DFT results

| compound | case | functional | result |
|---|---|---|---|
| first intermediate in the aqueous oxidation of the Si-Si bond of Si(SiH3)(OH)2-SiH3 (a cluster model of silicon) by H2O2 | 2 further explicit waters, etchant at 1 mol/L, multistep oxidation; at this point: adduct | B3LYP-D4/C-PCM | Si–Si distance to the leaving group 2.363 Å |
| the second intermediate in the aqueous cleavage of the Si-Si bond of SiH(SiH3)F-SiH3 (a cluster model of silicon) by water (helped by H3PO4) | 3 further explicit waters, etchant at 1 mol/L, associative path; at this point: with the bond broken and a new group on the center | B3LYP-D4/C-PCM | Si–Si distance to the leaving group 4.123 Å; Si–O bond distance (new bond) 1.644 Å; ∠(new ligand–central atom–leaving group) 44 degrees |
| second transition state in the aqueous oxidation of the Si-Si bond of SiH2-Si on an edge of a ten-atom cage cut from silicon and capped with H, as on a (100) face (a cluster model of silicon) by peracetic acid with HF | 3 further explicit waters, etchant at 1 mol/L, its parts already together, multistep oxidation; at this point: Si-O forms, Si-Si breaks and O-O breaks | B3LYP-D4/C-PCM | Si–Si distance to the leaving group 2.435 Å; magnitude of the unstable-mode frequency 437 cm⁻¹ |
| the first transition state in the aqueous oxidation of the Si-Si bond of SiH(OH)2-SiH3 (a cluster model of silicon) by H2O2 with HCl | 3 further explicit waters, etchant at 1 mol/L, its parts already together, multistep oxidation; at this point: Si-O forms and 2 H transfers | B3LYP-D4/C-PCM | Si–Si distance to the leaving group 2.346 Å; magnitude of the unstable-mode frequency 490 cm⁻¹; Si···O distance for the bond being formed 1.913 Å; entering group–reaction centre–leaving group angle 94 degrees |